First-principles data

formula & symmetry & system & theory & remark & result \\
\hline
PbAt$_{2}$ & - & two-dimensional (2D) nanosheet, untwisted bilayer, At over a subsurface At site of the other layer & r2SCAN+rVV10 & - & electron affinity 3.83 eV \\
TaNbGaC & Pc & 2 + 2 superlattice & PBEsol & - & volume 14.1 Å3/atom \\
Cu2C2N2SeS & Pm & 3 + 3 superlattice & PET-OMAD-S (machine-learned potential) & - & volume 17.8 Å3/atom \\
tantalum arsenide & Pnma, #62 & - & r2SCAN & - & ΔH$_{f}$ -0.59 eV atom⁻¹ \\
Y$_{2}$SrSe$_{2}$S$_{2}$ & P2/m, #10 & periodic 1/1 multilayer & MS2 & doubtful & directionally averaged hole effective mass (harmonic mean) 0.616 m_0 \\
InNiTi & P6$_{3}$/mmc, #194 & - & PBEsol & - & ΔH$_{f}$ -0.29 eV atom⁻¹ \\
CoFeSrP$_{2}$ & I-4m2, #119 & - & HSE06 & - & computed bandgap 0.00 eV \\
alpha-tantalum hemicarbide & - & - & HSE06 & - & bulk modulus B 281 GPa \\
InKS$_{2}$ & C2, #5 & - & TM & doubtful: it includes the strain energy of another functional's geometry & ΔH$_{f}$ -0.92 eV atom⁻¹ \\
Ti4CrWAl2Ga2 & P2/m & 2 + 2 superlattice & PBEsol & - & mean nearest-neighbour (NN) distance of gallium for a coordination number of 9 2.619 angstrom; mean nearest-neighbour (NN) distance of aluminum for a coordination number of 9 2.649 angstrom \\
Ni$_{2}$CoMn & P4/mmm, #123 & - & TM & - & volume 10.8 Å3/atom \\
monoclinic cobalt monogermanide & - & - & PET-OMat-S (machine-learned potential) & - & volume 13.4 Å3/atom \\